First-principles data

formula & space group & system & theory & surface energy [J/m2] \\
\hline
CuPt-ordered In0.5Ga0.5Sb(11-20) surface & R3m & 6.7 Å film & PET-MAD-S 1.6+D3(BJ) (machine-learned potential) & 0.6 \\